Calculated properties

- Br$_3$ClGeRb$_2$ (100) surface in Immm, no. 71, 5.2 Å thick film: DFT (r2SCAN) ionization energy 4.97 eV
- NiRh$_2$ (10-10) surface in P-3m1, no. 164, 4.6 Å thick film: hybrid DFT (HSE06) (remark: doubtful) work function Φ 4.73 eV
- Cs$_2$F$_6$NaTl in Fm-3m, no. 225, Au-on-Tl substitution, 1 out of 4: DFT-PBEsol calculated widest band gap in the vicinity of the Fermi level 1.955 eV, calculated energy gap between occupied and unoccupied states 0.898 eV
- fergusonite lutetium niobate, As-on-O substitution (4-fold site), 1 out of 16: r2SCAN+D3(BJ)-ATM (remark: doubtful) calculated widest band gap in the vicinity of the Fermi level 0.942 eV
- V2GaC in P63/mmc, Fe substituting for V, 1 in 16: MACE-MPA-0 (machine-learned potential) ΔE$_{sub}$ 1.56 eV
- ruthenium (Ru), substitutional Hf, 1 out of 36: DFT-PBEsol DOS within ~0.4 eV of E$_F$ 0.824 states/eV per atom
- Ba2PdPH in P21/m, (100) surface, 13.0 Å film: hybrid DFT (HSE06) surface energy 0.20 J/m²
- AgAl5Se8 in P-42m: DFT (r2SCAN) atomic volume 25.0 A^3/atom
- Hf3S4Se2 in P31m, sheet, 2 layers: HSE06+D3 average nearest-neighbor distance 2.561 angstrom, separation of the outermost nuclei along the surface normal 9.221 angstrom, mean interlayer distance 6.208 angstrom
- Bi$_2$NiZr$_4$ (101) surface in I4/mcm, no. 140, 4.6 Å thick film: DFT-PBEsol work function Φ 3.91 eV
- CaRuCoSi2 in I-4m2, (100) surface, 12.0 Å film: BLYP DOS within ~0.2 eV of E$_F$ 0.597 states/eV per atom
- Ba3Sn2BiO9 in P-3m1, neutral Ba vacancy (site 2 of 2), 30-atom cell, from the pure elements: DFT (r2SCAN) E$_f$ 8.03 eV
- SrPtZn in P4/nmm, (100) surface, 10.8 Å film: vdW-DF-cx DOS within ~0.2 eV of E$_F$ 0.377 states/eV per atom
- Al$_4$CoCu$_5$ in C2/m, no. 12, neutral Co on the Cu site (next to 5 Al, 2 Co and 4 Cu), 30-atom supercell: WC DOS within ~0.4 eV of E$_F$ 0.543 states/eV per atom, spin polarization P close to the Fermi level -36.89 %, net μ$_{spin}$ per cell 4.668 μB, largest atomic spin magnetic moment 1.231 μB
- MnFeGa in I4mm, Ni substituting for Fe, 20% Ni: DFT-PBEsol lattice parameter along the a axis 2.590 angstrom, cell parameter along the c axis 10.16 angstrom, average of the 12 shortest interatomic distances from the doping site 2.503 angstrom, relative change in volume per atom 0.731 %
- orthorhombic copper germanate, Sb-on-Cu substitution, 1 out of 8: BEEF-vdW (remark: not the ground state; doubtful: the moment doesn't fit the electron count, so bands are partly filled on this k-mesh) net μ$_{spin}$ per cell 5.018 μB, largest atomic spin magnetic moment 0.610 μB
- 2H-NbTe2 in P63/mmc, neutral Te interstitial, 24-atom cell, Te-rich: mBEEF (remark: doubtful: it includes the strain energy of another functional's geometry) E$_f$ 1.38 eV
- Al$_3$CoCu$_2$Hf$_2$Zr (010) surface in Amm2, no. 38, 5.6 Å thick film: DFT (r2SCAN) work function Φ 3.43 eV
- CoH$_6$K$_2$O$_8$P$_2$ in C2/m, no. 12: SCAN0 calculated widest band gap in the vicinity of the Fermi level 6.659 eV, calculated energy gap between occupied and unoccupied states 6.659 eV, largest atomic spin magnetic moment 2.791 μB
- Ba$_2$Ca$_3$Sr$_2$ in R-3m, no. 166, neutral Ca on the Ba site, 28-atom supercell: optB88-vdW DOS within ~0.4 eV of E$_F$ 1.405 states/eV per atom
- Au$_3$Ba$_2$Ga$_4$Ge in C222, no. 21, Si-on-Ga substitution (site 2 of 3), 1 out of 12: DFT (r2SCAN) lattice parameter along the a axis 6.502 angstrom, b lattice parameter 6.545 angstrom, cell parameter along the c axis 10.63 angstrom, average of the 4 shortest interatomic distances from the doping site 2.574 angstrom, relative change in volume per atom -0.569 %
- Ir$_4$Rh$_3$ (001) surface in I4/mmm, no. 139, 13.3 Å thick film: DFT (LDA) work function Φ 5.10 eV
- Bi$_2$MnS$_4$ in P-1, no. 2: DFT-PBEsol (remark: not the ground state; doubtful: it relaxed to a cell whose proportions differ from the given one's by over 8%) largest atomic spin magnetic moment 4.226 μB
- Ag$_4$Cu$_3$ in R3m, no. 160, neutral Cu vacancy (site 1 of 3), 28-atom supercell: r2SCAN+D3(BJ) DOS within ~0.4 eV of E$_F$ 0.268 states/eV per atom